Computed values

- Mo2 Ta1 W1(110) slab (space group No. 225), film thickness 6.7 Å: r2SCAN+SOC calculated energy band gap 0.00 eV
- zincblende gallium arsenide (space group No. 216): PBEsol calculated energy band gap 0.42 eV [lab value: band gap 1.42 eV (300 K, bulk)]
- S1 Te1 Zn2 (space group No. 115): PBE calculated energy band gap 0.89 eV [lab value: ZnS0.5Te0.5 (alloy): band gap 2.36 eV]
- Hf2 K1 O6 Sc1 (space group No. 25): GW (G0W0 from PBE) calculated energy band gap 5.33 eV
- Ge1 Si3(100) slab (space group No. 42), 7.8-Å-thick slab passivated with hydrogen: PBE calculated energy band gap 1.28 eV
- Ba1 Pb1 S1 Se1 (space group No. 160): PBEsol calculated energy band gap 1.61 eV
- K4BePAs (space group R3m): PBE calculated energy band gap 1.01 eV
- β-LiPb(110) slab (space group No. 221), film thickness 17.6 Å: PBEsol calculated energy band gap 0.00 eV
- Al1 Zn1(112̄0) slab (space group No. 166), film thickness 7.2 Å: PBE calculated energy band gap 0.00 eV
- Cu2 La1(112̄0) slab (space group No. 191), film thickness 4.3 Å: PBEsol calculated energy band gap 0.00 eV
- Ni2Si (space group Pnma), (100) surface, 9.8 Å film: revPBE calculated energy band gap 0.00 eV [lab value: bulk Ni2Si (Pnma): band gap 0 eV (metallic, no gap)]
- silver nitrite (space group No. 44): HSE06@PBE calculated energy band gap 2.95 eV
- Al1 Ga2 In1 Sb4(112̄0) slab (space group No. 156), film thickness 11.0 Å: PBEsol calculated energy band gap 0.84 eV
- wurtzite AlP (space group P63mc), (10-10) surface, 16.7 Å film: PBEsol calculated energy band gap 1.70 eV [lab value: bulk AlP (adamantine, F-43m): band gap 2.41 eV (300 K)]
- S1 Se1 Zn2(112̄0) slab (space group No. 156), film thickness 5.8 Å: HSE06@PBE calculated energy band gap 3.54 eV
- Ge2 Sn1 Te3(010) slab (space group No. 8), film thickness 4.2 Å: HSE03 calculated energy band gap 0.77 eV